Computed values

When a C atom (bonded to N and 3 C; one of 2 alike) of intact adsorbed SiH2(NHtBu)2 on clean (100) surface of MgO (areal coverage of 0.71 per square nanometer) is calculated with PBEsol ΔSCF on r2SCAN+rVV10 geometries (remark: not checked against measurements), the core-level C 1s binding-energy shift (relative to C bonded to N and 3 C in gaseous SiH2(NHtBu)2) is -0.85 eV.